When Cu2TeBr6 (R-3) is calculated with DFT (LDA), the average electronic part of the relative permittivity is 6.287 and the zero-frequency electronic refractive index (directional average) is 2.507.
When NaSnAlF6 (P1) is calculated with SG4, the average electronic part of the relative permittivity is 2.419 and the zero-frequency electronic refractive index (directional average) is 1.555.
We ran AM05 on Rb2PdF6 (P-3m1) (at 5 GPa) and found that its average electronic part of the relative permittivity is 2.751, its zero-frequency electronic refractive index (directional average) is 1.659 and its optical anisotropy Δn (ne − no) is -0.046.
We ran DFT-PBEsol on Al7P4Sb3 (R3) and found that its average electronic part of the relative permittivity is 10.27 and its zero-frequency electronic refractive index (directional average) is 3.205.
We ran DFT-PBEsol on Ca3AlAsO3 (P63/mmc) (remark: doubtful) and found that its average electronic part of the relative permittivity is 6.479 and its zero-frequency electronic refractive index (directional average) is 2.546.
In experiments on ZnS (phase not stated), the electronic permittivity is 5.2 and the refractive index is 2.37 (single value). In experiments on ZnS (wurtzite, P63mc), the size of the birefringence is 0.004 (single crystal, at 1400 nm). When hexagonal zinc sulfide is calculated with DFT-r2SCAN, the average electronic part of the relative permittivity is 5.388, the zero-frequency electronic refractive index (directional average) is 2.321 and the optical anisotropy Δn (ne − no) is 0.024.
We ran DFT-PBEsol on InGa3AlN5 (Imm2) (remark: doubtful) and found that its average electronic part of the relative permittivity is 6.278, its average κL at room temperature is 69.97 W/m·K, its mean phonon thermal conductivity κph at room temperature, excluding phonon-isotope scattering is 75.09 W/m·K and its zero-frequency electronic refractive index (directional average) is 2.506.
When Pb2SnZnTe4 (Pm) is calculated with DFT-PBEsol (remark: doubtful), the average electronic part of the relative permittivity is 13.98 and the zero-frequency electronic refractive index (directional average) is 3.739.
When B3As2Sb (Imm2) is calculated with DFT-PBEsol, the average electronic part of the relative permittivity is 10.57 and the zero-frequency electronic refractive index (directional average) is 3.251.
We ran DFT-PBEsol on Ba2NF (R-3m) (remark: doubtful) and found that its average electronic part of the relative permittivity is 5.353 and its zero-frequency electronic refractive index (directional average) is 2.314.
We ran AK13 on In2S2Se (I41md) and found that its average electronic part of the relative permittivity is 4.051, its zero-frequency electronic refractive index (directional average) is 2.013 and its optical anisotropy Δn (ne − no) is -0.036.
We ran DFT-r2SCAN on GaB4P4Sb (I-4) and found that its average electronic part of the relative permittivity is 10.18 and its zero-frequency electronic refractive index (directional average) is 3.191.